DFT results

r2SCAN+rVV10 gives an m-HfO$_2$ (011) slab in vacuum (P21/c, 3 cation layers) (pristine surface) (remark: not checked against measurements) an interlayer spacing between cation layers 1 and 2 (numbered from the surface with the higher vacuum level) of 1.408 Å and an interlayer spacing between cation layers 2 and 3 (numbered from the surface with the higher vacuum level) of 2.046 Å. r2SCAN+rVV10 gives a free-standing (110) slab of polar orthorhombic (Pca21) Hf$_{0.5}$Zr$_{0.5}$O$_2$ with 8 cation layers (polar axis c, Hf and Zr in alternate planes, in-plane lattice relaxed, with areas as cut, bare) (remark: not checked against measurements) a cation interlayer distance d_1,2, counted from the surface and averaged over the two sides of the slab of 1.284 Å, a cation interlayer distance d_2,3, counted from the surface and averaged over the two sides of the slab of 2.229 Å, a cation interlayer distance d_3,4, counted from the surface and averaged over the two sides of the slab of 1.477 Å and a cation interlayer distance d_4,5, counted from the surface and averaged over the two sides of the slab of 2.130 Å. r2SCAN+rVV10 gives a free-standing (011) slab of polar orthorhombic (Pca21) ZrO$_2$ with 8 cation layers ([001] polar axis, oxygen replaced with nitrogen on the positive face and with fluorine on the negative, 1 per face per 38 Å² cell) (remark: not checked against measurements) a vertical distance from cation layer 1 to cation layer 2, counted from the surface with positive bound charge of 1.202 Å, a vertical distance from cation layer 2 to cation layer 3, counted from the surface with positive bound charge of 2.130 Å, a vertical distance from cation layer 3 to cation layer 4, counted from the surface with positive bound charge of 1.710 Å, a vertical distance from cation layer 4 to cation layer 5, counted from the surface with positive bound charge of 1.854 Å, a vertical distance from cation layer 5 to cation layer 6, counted from the surface with positive bound charge of 1.755 Å and a vertical distance from cation layer 6 to cation layer 7, counted from the surface with positive bound charge of 1.884 Å.